At the r2SCAN+SOC level, hexagonal MgLaZn in P-62m, No. 189 (remark: doubtful: it includes the strain energy of another functional's geometry) shows an E_f of -0.28 eV/atom.
According to r²SCAN, Ag_Ta in monoclinic Ba2LaTaO6 in C2/m, No. 12 (1 in 4) has a calculated maximum gap around the Fermi energy of 2.232 eV and a calculated HOMO-LUMO energy gap ΔEHL of 1.025 eV.
According to r2SCAN+SOC, orthorhombic In3GaN2As2 in Amm2, No. 38 has a density of states N(E) averaged over approximately EF ± 0.4 eV of 0.126 states/eV per atom.
According to EAM (force field), TiAuAl in F-43m (remark: without LO-TO splitting) has a highest-frequency Γ mode without LO–TO splitting of 191 cm-1.
According to HSE, trigonal Ba3Sr2In4(10-11) in P-3m1, No. 164 (4.6 Å film) (remark: doubtful: the average over energy may be far from the value at the Fermi level itself, and can even change the other way) has a density of states N(E) averaged over approximately EF ± 0.2 eV of 0.635 states/eV per atom.
According to TM, tetragonal Ca2CoNiO2 in I-42m, No. 121 (remark: doubtful: it includes the strain energy of another functional's geometry) has an E_f of -1.34 eV/atom.
According to GGA-PBEsol, cubic MnRu2As(110) in Fm-3m, No. 225 (4.2 Å film) has a work function of 4.56 eV.
At the HSE level, cubic PdHg(001) in P2_13, No. 198 (13.0 Å film) shows a work function of 4.40 eV.
At the BEEF-vdW level, Ge_Al in tetragonal V2Ir3Al in P4/mmm, No. 123 (1 in 4) shows a density of states N(E) averaged over approximately EF ± 0.4 eV of 0.804 states/eV per atom.
According to HSE06+D3(BJ), V_Se^× (site 2 of 2) in monoclinic Pt3S2Se2Te2 in Cm, No. 8 (36-atom cell) has a density of states N(E) averaged over approximately EF ± 0.4 eV of 0.201 states/eV per atom.
At the rev-vdW-DF2 level, a thin (0001)-oriented layer of Sc4Co2Au (about 14 Å thick (on the ordered crystal's own axes), with Zr for the outermost Sc) shows a work function of 2.92 eV.
According to GGA-PBEsol, Cu_Ni (next to 4 Fe, 4 Ni and 4 Pt) in tetragonal MnFe2Pt2Ni5 in P4/mmm, No. 123 (20% Cu) has a density of states N(E) averaged over approximately EF ± 0.4 eV of 1.156 states/eV per atom, a spin polarisation in the vicinity of the Fermi level of -21.83 %, a net spin magnetization integrated over the cell of 11.22 μB and a maximum local spin moment of 3.139 μB.